First-principles data

rhombohedral NiO [R-3m]; optB86b-vdW+U; max. atomic spin moment m_s 1.676 Bohr magnetons [experiment: ordered moment 2 μB (rhombohedral, for Ni, neutron diffraction)]
monoclinic Ba6Ni2S7O [C2]; HSE06 hybrid DFT; max. atomic spin moment m_s 1.301 Bohr magnetons